Calculated properties

* InGaZnO4 in a low-density amorphous state at 4.75 g/cm³, H atom (neighbours Zn at 1.71 Å (which has 3 O), Zn at 1.86 Å (3 O); nearest O at 2.61 and 2.64 Å) at an O vacancy holding two H (charge 0; as two H on metals; the missing O was bonded to 1 In and 3 Zn; nearest metals Zn at 1.9 Å, In at 2.0 Å, Zn at 2.1 Å, Zn at 2.9 Å and Zn at 3.1 Å): DFT-r2SCAN (remark: such values missed their lab check, which had only other elements; a learned potential made the glass) ²H QCC (C_Q) 0.030 MHz, EFG asymmetry parameter η 0.85
* isolated neutral He–Re diatomic system, lowest electronic state found, unrestricted calculation: scalar-relativistic r2SCAN spin-squared expectation value ⟨S²⟩ at 0.1 Å 3.76, spin-squared expectation value ⟨S²⟩ at 0.125 Å 3.76, spin-squared expectation value ⟨S²⟩ at 0.15 Å 3.76, spin-squared expectation value ⟨S²⟩ at 0.2 Å 3.75, spin-squared expectation value ⟨S²⟩ at 0.25 Å 3.75, spin-squared expectation value ⟨S²⟩ at 0.3 Å 3.76
* deprotonation of [MoO2(OH)2(H2O)] in water to give [MoO3(OH)]⁻, H2O and H⁺: ωB97M-V/SMD//B3LYP-D4 with 12 explicit outer waters plus a DLPNO-CCSD(T) correction found without them (remark: the same calculation in ωB97M-V/SMD missed its lab check; the method's mean absolute error on like measurements is 1.9 log units) ionisation constant pKa at 25 °C -1.0
* polar orthorhombic (Pca21) HfO2 with Cd on 3.12% of the cation sites and compensating vacancies on 1.56% of the O sites, stress-free, one quasi-random Hf31CdO63 cell, lowest unconstrained path found for polarization reversal in 32 formula units: r2SCAN+rVV10 (remark: not checked against measurements) polarization switching barrier 54.6 meV per formula unit